First-principles data

Task: estimate the PBEsol result for Ga3AlP2As2 in Fmm2 (+1.8% shear strain between [010] and [001]).
Answer: calculated direct band gap 1.216 eV

Q: What does r2SCAN give for CdSe3Zn2 in P31m (in the CdZn2S3 lattice)?
A: The calculated direct band gap is 1.950 eV.

Task: estimate the PBEsol result for ordered Cs0.5Rb1.5Se in P-4m2.
Answer: calculated direct band gap 1.800 eV

Task: estimate the HSE06 result for Ca2N2S in C2/c (+1.6% uniaxial strain along [010], other dimensions held) (remark: doubtful).
Answer: calculated direct band gap 0.513 eV